Simulation summary

* Ta₃Zn₂N [#213], P_N, 1-in-4 replacement: PET-OMAD-S (machine-learned potential) energy of substitution 2.37 eV